DFT results

YMg2Cu9 [P63/mmc] by r2SCAN -> pressure coefficient dω/dp of the highest optical phonon 6.0 cm-1/GPa, −d ln ω_max/d ln V 2.24, smallest Gruneisen parameter of phonon modes at 50 cm-1 and above 0.3, K 112 GPa
Ba6BiP3 [P2_1/m], holes by HSE06 + SOC -> peak relaxation-time-normalized power factor at 300 K 6.2 ×10¹⁰ W/(m K² s), peak relaxation-time-normalized power factor at 600 K 12 ×10¹⁰ W/(m K² s), peak relaxation-time-normalized power factor at 900 K 16 ×10¹⁰ W/(m K² s)